DFT results

DFT (LDA) predicts that monoclinic Li2MnO3 (+1.6% uniaxial strain along [010], other dimensions held) has a mean distance to the nearest neighbour of 1.921 Å, a shortest distance from O to its first shell of neighbours of 1.878 Å and a longest distance from O to its first shell of neighbours of 2.117 Å.
DFT-PBE predicts that VMo4 (Fmmm, #69) has a lattice constant a of 3.132 Å, a lattice constant b of 4.447 Å, a lattice constant c of 21.94 Å, a density of 9.452 g/cm³, a mean distance to the nearest neighbour of 2.669 Å and a shortest distance from Mo to its first shell of neighbours of 2.635 Å.
DFT (LDA) predicts that MnPBr (Pca21, #29) (no spin) has an energy relative to the ferromagnetic start of 183.0 meV per Mn atom.
DFT-PBEsol predicts that B1 scandium nitride (+0.5% uniaxial strain along [001]) has a lowest optical phonon at the zone centre (negative if imaginary) of 286.4 cm⁻¹.
DFT-r2SCAN gives Pt3PdGe2Si2 (Pm, #6) (-1.6% uniaxial strain along [100]) a volume of 15.6 Å³ per atom.
SevenNet-l3i5 (machine-learned potential) gives YScAl2N4 (P2/m, #10) a shear modulus (Hill average) of 63.75 GPa, a Young's modulus (Hill average) of 171.5 GPa, a Poisson's ratio (Hill average) of 0.345, a longitudinal speed of sound in a polycrystal of 7.574 km/s, a transverse speed of sound in a polycrystal of 3.684 km/s and an elastic Debye temperature of 558.0 K.
PET-OMat-S (machine-learned potential) predicts that Zn2SeTe (P3m1, #156) (+0.75% biaxial strain in the (11-20) plane) has an energy relative to the unstrained cell of 0.816 meV/atom and a mean in-plane stress, positive in tension of 0.653 GPa.
DFT-PBE gives La4N3F3 (P2/m) (-4.5% biaxial strain in the (001) plane) an electron effective mass of 0.65 electron masses.